Computed values

1. orthorhombic copper germanium selenide (Cu₂GeSe₃) (Cmc2₁), (100) facet, 5.8 Å film: DFT (PBEsol) ionization energy 5.0 eV
2. tetragonal Zn₂GeTe₄ (I-42m), (101) facet, 10.6 Å film: HSE06 hybrid DFT ionization energy 5.7 eV
3. monoclinic Hf₂ZrTiSe₈ (P2/m), nanosheet, 2 layers: DFT-LDA ionization energy 5.6 eV
4. monoclinic indium sesquioxide (In₂O₃) (C2/m), (001) facet, 19.8 Å film: DFT (PBEsol) ionization energy 6.5 eV; vs observed: In2O3 (Ia-3): ionisation energy = 8.15 eV
5. rhombohedral SrZrPI (R3m), (11-20) facet, 4.0 Å film: r2SCAN meta-GGA ionization energy 2.6 eV
6. CsLiSeO4 (F-43m), (110) surface, 5.8 Å film: DFT (PBEsol) ionization energy 5.8 eV
7. trigonal MgZn₂N₂ (P-3m1), (10-11) facet, 12.8 Å film: r²SCAN+D3(BJ) ionization energy 3.9 eV
8. trigonal RbKZn₂P₂ (P-3m1), (11-20) facet, 10.1 Å film: HSE06 hybrid DFT ionization energy 4.1 eV
9. InNiF6 (R-3), (10-10) surface, 7.3 Å film: HSE06 hybrid DFT (remark: doubtful: this k-mesh is coarse for a metal) ionization energy 10.8 eV
10. CaMgP (I4/mmm), (100) surface, 4.1 Å film: r2SCAN meta-GGA ionization energy 3.1 eV
11. monoclinic Pb₆S₅Te (C2/m), (100) facet, 10.4 Å film: DFT (PBEsol) ionization energy 4.1 eV
12. monoclinic dipotassium ditungstate (K₂W₂O₇) (P2₁/c), (010) facet, 6.9 Å film: HSE12s ionization energy 6.7 eV
13. trigonal TlCdInBr₆ (P312), (11-20) facet, 14.0 Å film: r2SCAN meta-GGA ionization energy 7.3 eV
14. LaAuAsH (P3m1), (11-20) surface, 10.8 Å film: DFT (PBEsol) ionization energy 4.1 eV
15. hexagonal strontium nickelate (SrNiO₃) (P6₃mc), (10-10) facet, 9.3 Å film: LDA+U ionization energy 4.3 eV
16. monoclinic Ni₂PtF₈ (C2/m), (110) facet, 10.8 Å film: DFT (PBEsol) (remark: not the ground state) ionization energy 6.6 eV